Computed values

DFT-r2SCAN predicts that LaPt3Se4 (Pm-3n, No. 223) has a formation energy of -0.91 eV per atom.
DFT-r2SCAN gives zinc-blende BP a formation energy of -0.48 eV per atom. Experiment gives it a formation enthalpy of -27.6 kcal/mol (cubic, 298 K).
DFT-r2SCAN gives Mn3Co8Si5 (Pm-3m) a formation energy of -0.48 eV per atom.
DFT-r2SCAN predicts that RaNbO3 (P63/mmc, No. 194) has a formation energy of -2.99 eV per atom.
DFT-r2SCAN gives LuInO3 (R-3, No. 148) a formation energy of -2.81 eV per atom.
r2SCAN+rVV10 gives ordered SnSe0.75S0.25 (R-3m, No. 166) a formation energy of -0.42 eV per atom.
r2SCAN+U predicts that Co3Cm5NbO13 (P21, No. 4) has a formation energy of -2.88 eV per atom.
r2SCAN+rVV10 predicts that Rb2Te2 (P-62m, No. 189) has a formation energy of -1.00 eV per atom.